First-principles data

GLLB-SC run on KAlSiO4 (space group P31c), -3% biaxial strain in (0001), no Poisson relaxation finished: CBM effective mass = 0.54 m₀
r2SCAN+rVV10 run on CdZnSe2 (space group P-4m2), +2% biaxial strain in the (001) plane finished: CBM effective mass = 0.10 m₀
PBE run on K2CuAs (space group Cmcm), ε_biax = -2.25% in the (001) plane (remark: doubtful) finished: CBM effective mass = 0.28 m₀
PBEsol run on ordered SrZr0.5Hf0.5O3 (space group Amm2) finished: CBM effective mass = 0.66 m₀
LDA run on 8H-ZnS (space group P63mc) finished: CBM effective mass = 0.17 m₀ [expt.: ZnS (phase not stated): electron mass = 0.28 m_e (at Γ)]
TPSS run on CdBr2 (cadmium bromide), 2D slab, cell parameters taken from HgBr2 finished: CBM effective mass = 0.50 m₀
PBEsol run on Sr2HfSnO6 (space group P4/m), uniaxial strain ∥ [100]: +1.6% finished: CBM effective mass = 0.36 m₀
PBEsol run on ordered MgGe0.5Si0.5O3 (space group R3), ε_biax = -0.5% in the (0001) plane finished: CBM effective mass = 0.40 m₀